Calculated properties

With SG4, we obtain for CsCl-type CaPd [Pm-3m] a D(E) averaged from about 0.4 eV below to about 0.4 eV above E_F of 0.393 states/eV per atom. Calculations on a substitutional In impurity at the Zn site in MgTiZn2 [P4/mmm, no. 123] (1 of 16 replaced) with optB88-vdW yield a D(E) averaged from about 0.4 eV below to about 0.4 eV above E_F of 0.593 states/eV per atom. Calculations on a substitutional Nb impurity at the Hf site in HfCo4Al3 [P4/mmm, no. 123] (1 of 4 replaced) with PBEsol yield a D(E) averaged from about 0.4 eV below to about 0.4 eV above E_F of 0.587 states/eV per atom, a spin polarisation near the Fermi level of 17.71 %, a total spin moment m_s of the cell of 4.42 μB and a largest atomic spin magnetic moment of 0.326 μB. Calculations on a neutral Ca vacancy (next to 6 Ge) in CaInGe [P63/mmc] (36-atom cell) with HSE06 yield a D(E) averaged from about 0.4 eV below to about 0.4 eV above E_F of 0.129 states/eV per atom. Calculations on a substitutional Ga impurity at the In site (site 2 of 3) in La3In5 [Cmcm, no. 63] (5% Ga doping) with r²SCAN+SOC yield a D(E) averaged from about 0.4 eV below to about 0.4 eV above E_F of 0.682 states/eV per atom. With AM05, we obtain for Y3SnTe2 [Immm, no. 71] a D(E) averaged from about 0.4 eV below to about 0.4 eV above E_F of 0.334 states/eV per atom. With LDA, we obtain for a neutral Au vacancy (site 3 of 3) in Hf3Au5 [P4/mmm] (32-atom cell) a D(E) averaged from about 0.4 eV below to about 0.4 eV above E_F of 0.569 states/eV per atom. Calculations on a substitutional Cl impurity at the O site in AgCd2GaO4 [I-42m, no. 121] (1 of 16 replaced) with r²SCAN yield a D(E) averaged from about 0.4 eV below to about 0.4 eV above E_F of 0.050 states/eV per atom. Calculations on a substitutional Ta impurity at the Nb site in NbMo4 [I4/m, no. 87] (1 of 5 replaced) with HSE06 yield a D(E) averaged from about 0.4 eV below to about 0.4 eV above E_F of 0.417 states/eV per atom. Calculations on a substitutional Rh impurity at the Si site in B20 NiSi (1 of 16 replaced) with optB88-vdW yield a D(E) averaged from about 0.4 eV below to about 0.4 eV above E_F of 0.349 states/eV per atom. With r²SCAN, we obtain for Ta3NbC2N2 [P-6m2, no. 187] a D(E) averaged from about 0.4 eV below to about 0.4 eV above E_F of 0.492 states/eV per atom. With r²SCAN, we obtain for a neutral Sn-on-Zn antisite defect in TiNbZnSn [Pmmm, no. 47] (cell size N_atoms = 32) a D(E) averaged from about 0.4 eV below to about 0.4 eV above E_F of 0.471 states/eV per atom. With r²SCAN+SOC, we obtain for a neutral Au vacancy (next to 4 Al and 8 Pd) in Pd4Au3Al [I4/mmm, no. 139] (cell size N_atoms = 32) a D(E) averaged from about 0.4 eV below to about 0.4 eV above E_F of 0.353 states/eV per atom. With N12, we obtain for a substitutional Zn impurity at the Cu site (9-fold site) in Sc3Cu4Sn2 [P31m, no. 157] (1 of 12 replaced) a D(E) averaged from about 0.4 eV below to about 0.4 eV above E_F of 0.578 states/eV per atom. With TM, we obtain for Hf3Zr3CN5 [Pmm2, no. 25] a D(E) averaged from about 0.4 eV below to about 0.4 eV above E_F of 0.273 states/eV per atom. Calculations on a substitutional F impurity at the S site in NbS [P3m1, no. 156] (1 of 18 replaced) with PBEsol yield a D(E) averaged from about 0.4 eV below to about 0.4 eV above E_F of 0.605 states/eV per atom.